crystal, space group, case, method, formation energy per atom [eV atom⁻¹]
monoclinic Na2GeTaO5F, "Pc, monoclinic", -, DFT (r2SCAN), -2.52
tetragonal LuScN2, "P4/mmm, tetragonal", -, r²SCAN+rVV10, -2.17
monoclinic TlMnF4, "C2/c, monoclinic", -, DFT (r2SCAN), -2.61
hexagonal CeMn3Rh3As4, "P-6m2, hexagonal", -, DFT (r2SCAN), -0.70
orthorhombic Lu7Pt2Sb2, "Imm2, orthorhombic", -, DFT (PBE), -0.87
tetragonal Li3Ni2In3, "I-42d, tetragonal", spin-restricted, DFT (r2SCAN), -0.25
rhombohedral BaSrAsI, "R3m, rhombohedral", -, DFT (r2SCAN), -1.73
FeNbSe3, P21/m, -, r²SCAN+rVV10, -0.73
tetragonal Fe5Pt3N, "I-4m2, tetragonal", -, DFT (r2SCAN), -0.24
CaY3H6, R-3m, no spin, DFT (PBE), -0.61
orthorhombic MnPtGa, "Ima2, orthorhombic", -, DFT (r2SCAN), -0.59
SrZnF4, I41/a, -, r²SCAN+rVV10, -3.43
orthorhombic MoCrCo2B6, "Amm2, orthorhombic", -, DFT (PBE), -0.37
orthorhombic KNiVSe3, "Cmcm, orthorhombic", -, DFT (r2SCAN), -0.91
monoclinic MnZnSb, "P21/m, monoclinic", -, r²SCAN+rVV10, -0.13
monoclinic Ca2FeCrO6, "P21/c, monoclinic", -, r²SCAN+U, -2.43
hexagonal NaNbSe2, "P63/mmc, hexagonal", -, HSEsol, -1.20
tetragonal UPt2GaSi, "P4/nmm, tetragonal", -, DFT (PBEsol), -0.69
monoclinic CoSnF8, "C2, monoclinic", -, r²SCAN+U, -2.11
cubic BiScF6, "Fm-3m, cubic", -, DFT (PBE), -3.18
hexagonal Y3Cu2BeAl3, "P-62m, hexagonal", -, DFT (r2SCAN), -0.43
trigonal Cs3RbO2, "P-3m1, trigonal", -, r²SCAN+rVV10, -1.16
monoclinic Ag2PdBr6, "C2/m, monoclinic", -, HSEsol, -0.36
hexagonal LiAl2B6, "P6/mmm, hexagonal", -, DFT (PBE), -0.14
cubic YPtSb, "F-43m, cubic", -, DFT (PBE), -1.22
orthorhombic IrCuB, "Fdd2, orthorhombic", -, DFT (r2SCAN), -0.21
tetragonal CaAg2O2, "P41212, tetragonal", -, hybrid DFT (HSE06), -1.22
tetragonal Mo3N2, "I4/mmm, tetragonal", -, DFT (PBE), -0.26
trigonal Ca4Ta2O9, "P3, trigonal", -, DFT (r2SCAN), -3.29
GeCl2F2, P-43m, -, r²SCAN+D4, -1.80
tetragonal CsLiCdTe2, "P42/mmc, tetragonal", -, DFT (r2SCAN), -1.08
cubic MgRh2Bi, "Fm-3m, cubic", -, DFT (r2SCAN), -0.29